When a Hf atom (in C4H12HfN2; bonded to 2 N, and to 4 O of the surface) of the adsorbed product of the step O-H* + O-Hf(NMe2)3* → (O)2Hf(NMe2)2* + HNMe2 (earlier: Hf(NMe2)4 binds at O-H and loses NMe2 as HNMe2) on a-HfO<sub>2</sub> functionalized with OH at 6.7 groups/nm² (areal coverage of 0.84 per square nanometer) is calculated with r²SCAN ΔSCF on r²SCAN+rVV10 geometries (remark: not checked against measurements; one small patch, and a learned potential made the glass; the product may have lower forms; less sure for a transition metal in a compound), the Hf 4f7/2 chemical shift ΔE<sub>B</sub> relative to Hf with 4 N nearest neighbours in Hf(NMe2)4 vapour is 0.05 eV, the Hf 4f7/2 initial-state shift vs. Hf bonded to 4 N in gas-phase Hf(NMe2)4 is 0.79 eV and the screening contribution to the Hf 4f7/2 binding-energy shift relative to gas-phase tetrakis(dimethylamido)hafnium (Hf bonded to 4 N) is -0.74 eV.